First-principles data

Task: estimate the vdW-DF result for Ta₂Pd₄Ag₂Hg in #8 (remark: doubtful: it includes the strain energy of another functional's geometry).
Answer: Ta₂Pd₄Hg₃–Ta₂Pd₄Ag₃ mixing energy (C2/m endmembers as reference) -18.02 meV/atom